Compound  Symmetry  Theory  Result
C4H10CuN2O4  C2/m  r²SCAN+rVV10  net spin moment 0.00 μB per atom
ScPdSn  P6̄2m  DFT-r2SCAN  lightness (L*) 75; CIE 1976 a* coordinate -2; color parameter b* 5; CIELAB chroma C* 5
Cr₂RhPt  I4̄m2  DFT-r2SCAN  imaginary part of the interband dielectric function at 0.5 eV 108; imaginary part of the interband dielectric function at 0.75 eV 78; imaginary part of the interband dielectric function at 1 eV 59; imaginary part of the interband dielectric function at 1.25 eV 41; imaginary part of the interband dielectric function at 1.5 eV 37; imaginary part of the interband dielectric function at 2 eV 33
Rb₃NiO₂  P4₂/mnm  r²SCAN+rVV10 shifted to the HSE06 gap  long-wavelength refractive index 1.79; clamped-ion dielectric permittivity ε(∞) 3.21; index of refraction at 589 nm 1.85; long-wavelength birefringence 0.054; birefringence at 589 nm 0.069; direct absorption edge (α = 1 μm⁻¹) 3.42 eV
Y₄IrPd₃  P4/mmm  DFT-r2SCAN  width of the photon-energy range with hyperbolic dispersion 0.00 eV; ⟨ε_2^inter⟩ (800–2500 nm) 15
KZn₂Ge₂  I4/mmm  DFT-r2SCAN  density of states at the Fermi level 0.23 per eV per atom
SrNiZr₂N₄  Cmcm  DFT-r2SCAN  incompressibility 174 GPa
Sr₃Pd₄Zn₂  C2/m  DFT-r2SCAN  nearest-neighbour Pd–Zn distance 2.56 Å; nearest-neighbour Sr–Pd distance 3.07 Å
ScHfFeCo  P4mm  DFT-r2SCAN  μ_Sc -0.06 Bohr magnetons; μ_Hf -0.04 Bohr magnetons; μ_Fe -0.60 Bohr magnetons; μ_Co 1.12 Bohr magnetons
NdIrP  I4₁md  DFT-r2SCAN  stiffness matrix element C11 192 GPa; stiffness matrix element C12 108 GPa; stiffness matrix element C13 126 GPa; stiffness matrix element C33 240 GPa; stiffness matrix element C44 48.9 GPa; stiffness matrix element C66 61.1 GPa
LaAgNb₂O₇  I4̄m2  DFT-r2SCAN  effective mass of conduction electrons within the a–b plane 0.38 m0
ScRh₂Sb  P4/mmm  DFT-r2SCAN  imaginary part of the interband dielectric function at 0.5 eV 43; imaginary part of the interband dielectric function at 0.75 eV 32; imaginary part of the interband dielectric function at 1 eV 23; imaginary part of the interband dielectric function at 1.25 eV 14; imaginary part of the interband dielectric function at 1.5 eV 9.3; imaginary part of the interband dielectric function at 2 eV 20
NaClO₂·3H₂O  P1̄  r²SCAN+rVV10  stiffness matrix element C44 10.1 GPa; stiffness matrix element C55 9.5 GPa; stiffness matrix element C66 10.3 GPa; stiffness matrix element C14 -0.7 GPa; stiffness matrix element C15 4.0 GPa; stiffness matrix element C16 2.8 GPa
CaCu₃O₄  Pm3̄n  DFT-r2SCAN  EFG V_zz (Ca) 0.25 ×10²¹ V/m²; EFG asymmetry parameter η at the Ca site 0.53; Ca NQCC (absolute value) 0.244 MHz; highest pure quadrupole resonance frequency of calcium 0.051 MHz; EFG V_zz (Cu) -1.28 ×10²¹ V/m²; EFG asymmetry parameter η at the Cu site 0.73
Li₂TlLaO₄  I4̄2m  r²SCAN + SOC  valence-band spin-splitting energy 11 meV; k-linear spin-splitting coefficient of the valence band 0.16 eV Å; conduction-band spin splitting Δ_c 0.00 meV
HfNb3Mn8  Cm  DFT-r2SCAN  number of 5d electrons per hafnium atom in filled states 3.2; hafnium 5d band centre (filled states only, Fermi level at zero) -2.11 eV; number of 4d electrons per niobium atom in filled states 4.4; niobium 4d band centre (filled states only, Fermi level at zero) -1.93 eV; number of 3d electrons per manganese atom in filled states 5.7; manganese 3d band centre (filled states only, Fermi level at zero) -2.85 eV
Na₂InUCl₈  P2/m  r²SCAN+U shifted to the HSE06 gap  index of refraction along b at a wavelength of 589 nm 1.61; refractive index at 589 nm in a direction 36° from the a axis 1.73; RI at 589 nm (38° from the c axis) 1.80
Sc2AlGe2  P4/mbm  DFT-r2SCAN  ħω_p 2.98 eV; √⟨v_F²⟩ 4.05 ×10⁵ m/s; ρ·λ 23.9 ×10⁻¹⁶ Ω m²; ω_p,min 2.83 eV; max. plasma freq. 3.28 eV; figure of merit ρλ along the optimal transport axis 20.0 ×10⁻¹⁶ Ω m²
Ag2AlAsS4  P1  DFT-r2SCAN  hole effective mass at 17° from the normal to the ac plane 1.4 m0; hole effective mass at 19° from [101] 2.6 m0; hole effective mass at 12° from [101̄] 3.3 m0
Sr₃CrN₄  Pnma  DFT-r2SCAN  average partial charge on strontium by Bader partitioning 1.48 e; average partial charge on chromium by Bader partitioning 1.73 e; average partial charge on nitrogen by Bader partitioning -1.54 e
MgGa₃Al  Cmce  DFT-r2SCAN  volume-normalised absorption cross-section of a small spherical particle in water over 400–700 nm 4.8 μm²/μm³; volume-normalised absorption cross-section of a small spherical particle in water over 700–1350 nm 1.5 μm²/μm³
Ba2MoN3  Cmce  DFT-r2SCAN  wavelength of the reflectance dip 530 nm; reflectivity at the dip 17 %
Sr3Ni2In3  C2/m  DFT-r2SCAN  stiffness matrix element C11 66.3 GPa; stiffness matrix element C12 42.0 GPa; stiffness matrix element C13 10.0 GPa; stiffness matrix element C22 67.4 GPa; stiffness matrix element C23 27.4 GPa; stiffness matrix element C33 67.2 GPa
La4Sb2O  I4/mmm  r²SCAN+rVV10  O NQCC (absolute value) 3.84 MHz; highest pure quadrupole resonance frequency of oxygen 1.15 MHz